orthorhombic HfTi3N4Cl4 (Cmm2, #35) was studied in PBE+D3(BJ) (remark: doubtful), where its reciprocal of the direction-averaged inverse hole effective mass equals 0.357 mₑ.
Neutral arsenic on the aluminum site (site 5 of 6) in monoclinic Al6PAs5 (Pm, #6) (supercell size: 24 atoms) was studied in PBEsol, where its cell spin magnetic moment equals 0.009 μ_B and its maximum local spin moment equals 0.001 μ_B.
Within r2SCAN, the (11-20) surface of CdZnSeTe (R3m) (6.5 Å film) is found to have an E_vac − E_CBM of 3.73 eV.
Within PBE+D3(BJ), antimony substituting for tin (site 3 of 3) in trigonal Sn3S2Se4 (P3m1, #156) (substitution level 1/12) is found to have an a-axis length of 3.780 Å, a lattice parameter c of 17.89 Å, a mean distance between the dopant and its 6 nearest neighbours of 2.751 Å and an atomic volume change ΔΩ/Ω0 of -0.230 %.